First-principles data

r2SCAN gives the Li_{Al} defect in wurtzite AlN (space group No. 186) a distance from the Li atom to its nearest neighbour, N (charge +4) of 1.88 Å, a displacement of the Li atom from the lattice site (charge +4) of 1.39 Å, a distance from the Li atom to its nearest neighbour, N (charge -1) of 1.95 Å and a displacement of the Li atom from the lattice site (charge -1) of 0.17 Å.
r2SCAN predicts that the Li_{Ga} defect in wurtzite GaN (remark: this charge state isn't settled) has a distance from the Li atom to its nearest neighbour, N (charge 0) of 2.01 Å and a displacement of the Li atom from the lattice site (charge 0) of 0.03 Å.
HSE06 predicts that the Li_{Si} defect in α-Si3N4 (space group No. 159) (6c Wyckoff site, 4 N neighbors, mean distance 1.74 Å) (remark: this charge state isn't settled) has a distance from the Li atom to its nearest neighbour, N (charge +3) of 1.94 Å, a displacement of the Li atom from the lattice site (charge +3) of 2.14 Å, a distance from the Li atom to its nearest neighbour, N (charge 0) of 1.87 Å, a displacement of the Li atom from the lattice site (charge 0) of 1.24 Å, a distance from the Li atom to its nearest neighbour, N (charge -1) of 1.86 Å and a displacement of the Li atom from the lattice site (charge -1) of 1.10 Å.